DFT results

compound  space group  method  result
K3NaZr2Te6  C2/m  r2SCAN+rVV10  density of states effective mass for electrons 4.1 m₀; effective density of states for electrons at T = 300 K 2e+20 cm⁻³; energy of the next conduction band above the lowest one 0.01 eV; hole effective mass 0.53 m₀; hole density-of-states effective mass 0.79 m₀; effective valence band density of states (300 K) 1.8e+19 cm⁻³
Ba4AlIr2O10  Cmc21, No. 36  DFT-r2SCAN  energy separation to the next valence band of the same spin 0.00 eV
TlV5S8  Cm, No. 8  DFT-r2SCAN  Tl 6s orbital occupancy per atom 1.9; occupied Tl 6s band center relative to the valence band maximum -5.06 eV; Tl 6p orbital occupancy per atom 0.9; V 3d orbital occupancy per atom 3.7; occupied V 3d band center relative to the valence band maximum -2.25 eV; S 3p orbital occupancy per atom 4.7
Y3BS6  Cmc21  r2SCAN shifted to the HSE06 gap  zero-frequency electronic refractive index 2.43; electronic dielectric constant 5.90; optical constant n at 589 nm 2.56; long-wavelength birefringence 0.056; optical birefringence at 589 nm 0.071; ν_d 14